First-principles data

According to r2SCAN meta-GGA, Ni$_2$BiCuIn$_8$ [#89] has a mean density of states in a window of roughly ±0.4 eV centred on E$_F$ of 0.432 states/eV per atom.